Calculated properties

Task: estimate the r2SCAN result for substitutional P at the Al site of the Σ5 (310)[001] symmetric tilt grain boundary in CsCl-type IrAl (solute coverage of one atom per 0.85 nm²) (remark: not checked against measurements).
Answer: E_seg,min (from a substitutional site in bulk IrAl, negative if bound) -2.30 eV